First-principles data

1. rhombohedral NaSiB₃ (0001) surface [R-3m, No. 166]: r²SCAN+rVV10 workfunction 3.54 eV
2. tetragonal Ba₅Sn₃ (102) surface [I4/mcm, No. 140]: r2SCAN meta-GGA workfunction 2.49 eV